DFT results

According to GGA-PBE, HfZr2TiN4 (hafnium zirconium titanium nitride) [#25] (Pmm2 ordered phase, 46% dissimilar pairs) has a cell parameter a of 3.130 Å, a lattice parameter b of 5.399 Å, a lattice parameter c of 5.412 Å, a ρ of 8.440 g/cm^3 and a mean nearest-neighbour distance of 2.230 Å.
According to GGA-PBEsol, ScGaAl2N4 (scandium gallium aluminum nitride) [#111] (pressurized to 10 GPa) has a cell parameter a of 4.433 Å, a lattice parameter c of 4.494 Å, a ρ of 4.224 g/cm^3, a mean nearest-neighbour distance of 1.905 Å, a d_min(N–first shell) of 1.880 Å and a maximum distance from N to its first-shell neighbors of 2.021 Å.
According to GGA-PBEsol, PdPtGe2 (palladium platinum germanide) [#99] (initial space group P4mm) has a cell parameter a of 3.498 Å, a lattice parameter c of 5.090 Å, a ρ of 11.91 g/cm^3, a mean nearest-neighbour distance of 2.527 Å and a shortest Pt–X distance (X any atom) of 2.526 Å.
At the GGA-PBEsol level, RhMnS4 (rhodium manganese sulfide) [#14] shows a cell parameter a of 5.485 Å, a lattice parameter b of 5.481 Å, a lattice parameter c of 5.485 Å, a ρ of 5.762 g/cm^3, a mean nearest-neighbour distance of 2.232 Å and an angle β between the conventional lattice vectors a and c of 90.42 deg.
In the lab, unstrained Si3N4 (α, P31c) shows a = 7.76, c = 5.64 Å (powder, X-ray and electron diffraction) and a density of 3.2 g/cm³ (ceramic, hot pressed). At the GGA-PBEsol level, alpha-Si3N4 (biaxial ε_∥ = -3%, (0001) plane) shows a cell parameter a of 7.561 Å, a lattice parameter c of 5.761 Å, a ρ of 3.267 g/cm^3, a mean nearest-neighbour distance of 1.715 Å, a d_min(Si–first shell) of 1.704 Å and a maximum distance from Si to its first-shell neighbors of 1.744 Å.
As measured, MnGa2O4 (Fd-3m) has a = 8.435 Å (spinel, X-ray diffraction). At the PBE+U level, normal spinel MnGa2O4 shows a cell parameter a of 8.583 Å.
At the GGA-PBEsol level, Ta3CN2 [Imm2] shows a cell parameter a of 5.820 Å, a lattice parameter b of 9.008 Å, a lattice parameter c of 5.258 Å, a ρ of 14.05 g/cm^3, a mean nearest-neighbour distance of 2.086 Å and a d_min(C–first shell) of 2.067 Å.
At the GGA-PBE level, GeSc2Se2Te2 [#25] shows a cell parameter a of 5.663 Å, a lattice parameter b of 5.738 Å, a lattice parameter c of 11.53 Å, a ρ of 5.104 g/cm^3, a mean nearest-neighbour distance of 2.756 Å and a d_min(Te–first shell) of 2.816 Å.